Simulation summary

Q: What does LDA give for Na₂PbZnF₆ [Fm-3m]?
A: The heat of formation is -2.44 eV atom⁻¹.

Task: estimate the GGA-PBEsol result for InGa2Al2As5 [R3m].
Answer: electron band mass 0.04 m0

Q: What does rev-vdW-DF2 give for BaSrCdSb₂ [Cmc2₁]?
A: The calculated minimum vertical band gap is 0.553 eV.

Q: What does HSE give for BeCdZn₂Se₄ [R3m]?
A: The calculated E_gap is 2.11 eV.

Task: estimate the HSE result for Ca₆Se₃TeS₂ [C2/m].
Answer: heat of formation -2.16 eV atom⁻¹

Q: What does HSE give for CaZnGa [P6₃/mmc]?
A: The single-crystal elastic constant C33 is 46.07 GPa, the single-crystal elastic constant C44 is 35.36 GPa, the isotropic Poisson ratio (VRH) is 0.175, the polycrystalline longitudinal elastic wave velocity vl is 4.636 km/s, the transverse sound velocity vt of the polycrystalline aggregate is 2.909 km/s and the Debye temperature from elastic constants is 341.5 K.

Q: What does r²SCAN give for Ca₂LaTaO₆ [C2/m] (sheared by +2.25% between the [100] and [010] axes)?
A: The ⟨dNN⟩ is 2.100 Å, the minimum distance from Ca to its nearest neighbors is 2.336 Å and the d_max from Ca to its first coordination shell is 2.447 Å.

Q: What does GGA-PBEsol give for KMg₄SbBi₂ [P4/mmm] ([001] axis strained uniaxially by +2.4%) (remark: without LO-TO splitting)?
A: The highest Γ-point phonon frequency is 262 cm-1.